Simulation summary

- CsCl-structured IrAl(110) on both sides of 7.9 N atoms per square nanometre, listed from the bottom up, close-packed rows parallel: LAK + Landauer transport (remark: the same calculation in r2SCAN missed its lab check on sharp joins of pure metals; an idealized interface; a lower structure may exist) specific resistance 8.99 fΩ m², mean electron reflection probability 71.7 %, Landauer conductance per unit area 0.07980 ×10¹⁵ S/m²
- low quartz (SiO2), B dopant on a Si site adjacent to a C dopant on an O site, charge 0, spin 1/2, about C1 symmetry, nucleus: O with 1 B at 1.35 Å and 1 Si at 1.61 Å, 2.46 Å from the atom with the most spin: r2SCAN on HSE06 geometries CQ(¹⁷O) -5.08 MHz, net unpaired spin inside the atomic Voronoi polyhedron 0.017 electrons